Simulation summary

| crystal | symmetry | case | functional | computed E_gap [eV] |
|---|---|---|---|---|
| (100)-oriented GeSi5 surface | I-4m2, no. 119 | slab thickness 3.9 Å, H-passivated | HSE06@PBE | 2.87 |